Calculated properties

DFT-r2SCAN gives the 14 O atoms (those within 4 Å of the defect) at an O vacancy (charge +2; the missing O was bonded to 3 In and 1 Zn; nearest metals In at 1.8 Å, Zn at 2.2 Å, In at 2.4 Å, In at 2.6 Å and Zn at 3.3 Å) in a-InGaZnO₄ obtained at a quenching rate of 270 K ps⁻¹ (remark: not checked against measurements; a learned potential made the glass; includes a lasting rearrangement of the glass; without the cell's charged background, about 0.2 eV higher per unit of positive charge) an initial-state ⟨EB(defect) − EB(no defect)⟩ for the O 1s level of the same atoms of 0.21 eV.